Simulation summary

free pair of neutral hafnium and tungsten atoms, for the lowest-energy unrestricted determinant found by scalar-relativistic ωB97M-V (remark: unlike r2SCAN's) => net unpaired electron count at an internuclear distance of 0.45 Å 4
free pair of neutral sulfur and iron atoms, for the lowest-energy unrestricted determinant found by scalar-relativistic Hartree-Fock (remark: unlike r2SCAN's) => net unpaired electron count at an internuclear distance of 1 Å 4
an isolated pair of neutral Kr and Tc atoms, lowest electronic state found, spin-unrestricted by scalar-relativistic MP2 (remark: less sure, as one determinant describes the pair poorly; unlike r2SCAN's) => net unpaired electron count at an internuclear distance of 2 Å 5
free pair of neutral calcium and zirconium atoms, for the lowest-energy unrestricted determinant found by scalar-relativistic PBE0 (remark: unlike r2SCAN's) => net unpaired electron count at an internuclear distance of 0.8 Å 0.00, net unpaired electron count at an internuclear distance of 2 Å 0.00
free pair of neutral silicon and silver atoms, for the lowest-energy unrestricted determinant found by scalar-relativistic Hartree-Fock (remark: unlike r2SCAN's) => net unpaired electron count at an internuclear distance of 1.6 Å 3, net unpaired electron count at an internuclear distance of 1.8 Å 3, net unpaired electron count at an internuclear distance of 2 Å 3, net unpaired electron count at an internuclear distance of 2.2 Å 3
an isolated pair of neutral As and Lu atoms, lowest electronic state found, spin-unrestricted by scalar-relativistic PBE0 (remark: unlike r2SCAN's) => net unpaired electron count at an internuclear distance of 1.2 Å 0.00
free pair of neutral copper and lanthanum atoms, for the lowest-energy unrestricted determinant found by scalar-relativistic LDA (remark: unlike r2SCAN's) => net unpaired electron count at an internuclear distance of 0.3 Å 2, net unpaired electron count at an internuclear distance of 0.35 Å 2, net unpaired electron count at an internuclear distance of 0.4 Å 2
an isolated pair of neutral Si and Cl atoms, lowest electronic state found, spin-unrestricted by scalar-relativistic r2SCAN => net unpaired electron count at an internuclear distance of 1.5 Å 1, net unpaired electron count at an internuclear distance of 1.6 Å 1, net unpaired electron count at an internuclear distance of 1.8 Å 1